First-principles data

BCl3/fluorinated α-Al2O3(0001) (15.3 bridging F nm⁻²), intact molecule, surface coverage 0.73 nm^-2 | r²SCAN+rVV10 | minimum nonbonded Cl(ads)···F(surf) distance: 3.25 angstrom | largest B-Cl bond length change upon adsorption: 0.001 angstrom